First-principles data

Within PET-MAD-S 1.6 (machine-learned potential), neutral antisite Sn on the Se sublattice (Sn_Se) (next to 3 Pt) in SnPtSe4 (P-3m1) (24-atom cell, from the pure elements) (remark: doubtful: it includes the strain energy of another functional's geometry) is found to have a ΔE_f of 0.74 eV.
Within PET-OMat-S (machine-learned potential), the (11-20) surface plane of GaAlBAs3 (P3m1) (9.6 Å film) is found to have an E_surf of 0.44 J m⁻².
Sb replacing As (Sb_As) in BaCu2PAs (I4mm) (1 in 5) was studied in SevenNet-l3i5 (machine-learned potential), where its substitutional energy equals 0.25 eV.
The (100) surface plane of Pt4GeSi (C2/m) (13.3 Å film) was studied in PBE, where its work function equals 4.84 eV.
CoCu (C2/m) was studied in MACE-MPA-0 (machine-learned potential), where its volume equals 11.5 A^3/atom.
Within AM05, Zr replacing Hf (Zr_Hf) in Hf2Au (I4/mmm) (under -0.75% of biaxial strain in the (001) plane, 1 in 18) is found to have a DOS near E_F (about ±0.4 eV) of 0.490 states/eV per atom.
Within PBE, TaNb2Si6 (C222) is found to have a formation energy per atom of -0.53 eV per atom.
Within r2SCAN, the (100) surface plane of TaAs2 (C2/m) (12.2 Å film) is found to have a work function of 4.93 eV.
Within LDA, the (101) surface plane of Zr2Si (I4/mcm) (10.3 Å film) is found to have a DOS near E_F (about ±0.2 eV) of 0.782 states/eV per atom.
Within SCAN, CuAlTe2 (R-3m) is found to have a DOS near E_F (about ±0.4 eV) of 0.363 states/eV per atom.
Within CHGNet 0.3.0 (machine-learned potential), the (10-10) surface plane of CuBi (P6_3/mmc) (15.0 Å film) is found to have an E_surf of 0.37 J m⁻².
Within r2SCAN+rVV10, CaCdC2O6 (R-3) is found to have a calculated energy band gap of 4.24 eV.